formula & case & method & remark & initial-state In 1s binding-energy shift (relative to its element's mean in the defect-free film) [eV] & initial-state In 1s binding-energy shift (relative to the same atom without the defect) [eV] \\
\hline
amorphous InGaZnO4 quenched at 270 K/ps & In atom (bonded to 6 O; 3.59 Å from the defect) at interstitial H (charge -1; as H on metal; nearest metals Ga at 1.6 Å, Ga at 2.3 Å, In at 2.5 Å, Ga at 3.0 Å and Ga at 3.2 Å) & r²SCAN & not checked against measurements; a learned potential made the glass; usually not the lowest form at this charge; without the cell's charged background, about 0.2 eV higher per unit of positive charge; with the core hole its sign may differ & -0.07 & 0.05 \\